First-principles data

With r²SCAN+rVV10, we obtain for PbIn2O4 [R-3m] a volume of 16 Å³ per atom.
With GGA-PBEsol, we obtain for Si3GeC6 [Cm, No. 8] (ε_[100] = -1.2%, uniaxial) a volume of 10 Å³ per atom.
Calculations on SnPb4S2Te3 [I4mm, No. 107] with r²SCAN yield a volume of 32 Å³ per atom.
Calculations on Pb5S2SeTe2 [I4mm, No. 107] (P = 6 GPa) with TM yield a volume of 27 Å³ per atom.
Calculations on Na2HgMnCl6 [R3, No. 146] (ferromagnetic (10-11) sheets with alternating magnetization) with GGA-PBEsol yield a volume of 23 Å³ per atom.
With HSE, we obtain for Na4Cu2PSb [Amm2] a volume of 22 Å³ per atom.
With SevenNet-0 (machine-learned potential), we obtain for ZnSnSe [R3m, No. 160] (remark: doubtful: it relaxed to a cell whose proportions differ from the given one's by over 8%) a volume of 30 Å³ per atom.
Calculations on SrAgGe3 [I4mm] with PET-OMAD-S (machine-learned potential) yield a volume of 21 Å³ per atom.
Calculations on Ti2NbMoCo4Al4 [Cm] with GGA-PBEsol yield a volume of 13 Å³ per atom.
With r²SCAN, we obtain for Cr4Al2SiC [P-6m2, No. 187] (P = 6 GPa) (remark: doubtful) a volume of 12 Å³ per atom.
Calculations on RbOsF6 [R-3m, No. 166] with GGA-PBEsol yield a volume of 17 Å³ per atom.
Calculations on Sc3C2 [R-3m, No. 166] (P = 5 GPa) with PET-MAD-S 1.6 (machine-learned potential) yield a volume of 15 Å³ per atom.